{"compound": "Au2HgSiSTe3", "space_group": "Cm", "method": "SevenNet-0 (machine-learned potential)", "lowest optical-branch frequency at the BZ center (negative for an imaginary mode) [cm^-1]": 14.35}
{"compound": "NbIr2Cu3Al2", "space_group": "P3m1", "method": "SevenNet-0 (machine-learned potential)", "lowest optical-branch frequency at the BZ center (negative for an imaginary mode) [cm^-1]": 50.91}
{"compound": "AlIn2Se3", "space_group": "P1", "system": "+2.4% uniaxial strain parallel to [010]", "method": "SevenNet-0+D3(BJ) (machine-learned potential)", "atomic volume [Å³/atom]": 28.4}
{"compound": "Ca6SiGeO2", "space_group": "P4/mmm", "method": "PBEsol", "a-axis lattice constant [angstrom]": 4.664, "cell length c [angstrom]": 9.327, "ρ [g/cc]": 3.055, "average nearest-neighbor distance [angstrom]": 2.524}
{"compound": "CdHgSe2", "space_group": "P-4m2", "method": "r2SCAN", "E_f [eV/atom]": -0.49}
{"compound": "fcc Ar", "system": "under an applied pressure of 8 GPa", "method": "HSE06+D3", "atomic volume [Å³/atom]": 23.7}
{"compound": "K4Li2AlGaP4", "space_group": "I222", "system": "+0.75% biaxial strain in the (001) plane", "method": "MACE-MPA-0+D3(BJ) (machine-learned potential)", "E_strained − E_unstrained [meV/atom]": 0.584, "average in-plane stress (tensile positive) [GPa]": 0.556}
{"compound": "Hf3Ti3CoSeS", "space_group": "P-6", "method": "WC", "D(E) averaged from about 0.2 eV below to about 0.2 eV above EF [states/eV per atom]": 0.630}
{"compound": "TaHf2S2Se4", "space_group": "Cm", "method": "PBEsol", "D(E) averaged from about 0.2 eV below to about 0.2 eV above EF [states/eV per atom]": 0.389}
{"compound": "Zr3NbGa2C2", "space_group": "P-6m2", "method": "OFR2", "D(E) averaged from about 0.4 eV below to about 0.4 eV above EF [states/eV per atom]": 0.372}
{"compound": "TcCuF6", "space_group": "R-3", "system": "(0001) in-plane biaxial strain of -0.75%", "method": "PBEsol", "E_strained − E_unstrained [meV/atom]": 0.415, "average in-plane stress (tensile positive) [GPa]": -0.302}
{"compound": "PdPtSe2O6", "space_group": "P-1", "system": "[001] axis strained by -3%, remaining dimensions unchanged", "method": "rev-vdW-DF2", "average electron effective mass [m₀]": 1.39}